We ran ωB97X-D3(BJ) on gaseous Hf(OMe)4(PMe3)⁺ (doublet, cation of: tetramethoxo(trimethylphosphine)hafnium) and found that its shortest Hf-O distance (center to ligand) is 1.905 Å, its longest Hf-O distance (center to ligand) is 1.957 Å, its Hf-P distance is 2.993 Å, its smallest O-Hf-O angle is 105 degrees, its largest O-Hf-O angle is 113 degrees and its smallest O-Hf-P angle is 65 degrees.